DFT results

Calculations on a neutral Ga vacancy (site 3 of 3) in orthorhombic In2Ga3Al2Sb7 (Imm2, orthorhombic) (28-atom host supercell) with HSE06 yield a computed largest gap near EF of 0.590 eV and a computed ε(lowest unoccupied) − ε(highest occupied) of 0.000 eV.

With r2SCAN, we obtain for a substitutional Ta impurity at the vanadium site in monoclinic NaVO2F2 (P21, monoclinic) (1 out of 4) a computed largest gap near EF of 2.648 eV and a computed ε(lowest unoccupied) − ε(highest occupied) of 2.648 eV.

Calculations on a neutral Ti vacancy in NaTi2Cl6 (P-31m) (27-atom cell) with r2SCAN yield a computed largest gap near EF of 2.364 eV and a computed ε(lowest unoccupied) − ε(highest occupied) of 0.000 eV.

With MS1, we obtain for neutral interstitial Li in orthorhombic Sc5AlN6 (Cmmm, orthorhombic) (24-atom host supercell) a computed largest gap near EF of 0.744 eV and a computed ε(lowest unoccupied) − ε(highest occupied) of 0.000 eV.

With HSE06, we obtain for a substitutional W impurity at the vanadium site in trigonal BaHfV2O8 (P-3m1, trigonal) (1 out of 6) (remark: doubtful: a hybrid seldom loses a moment, so this one has probably kept a false state from its start) a computed largest gap near EF of 4.698 eV, a computed ε(lowest unoccupied) − ε(highest occupied) of 0.000 eV, a M_tot per cell of 0.000 μB and a largest single-site spin moment (m_max) of 0.000 μB.

With HSE06, we obtain for a substitutional Ru impurity at the Hf site in scheelite-type HfGeO4 (25% Ru-doped) a computed largest gap near EF of 2.228 eV, a computed ε(lowest unoccupied) − ε(highest occupied) of 2.228 eV and a M_tot per cell of 2 μB.

With HSE06, we obtain for Bi substituting for Se in MgHgZn2Se4 (I-42m) (1 in 16) a computed largest gap near EF of 0.682 eV and a computed ε(lowest unoccupied) − ε(highest occupied) of 0.000 eV.

Calculations on a neutral Ca vacancy in tetragonal CsRbCa2Bi2 (P4mm, tetragonal) (24-atom host supercell) with HSE06 yield a computed largest gap near EF of 0.501 eV, a computed ε(lowest unoccupied) − ε(highest occupied) of 0.000 eV, a M_tot per cell of 2 μB and a largest single-site spin moment (m_max) of 0.290 μB.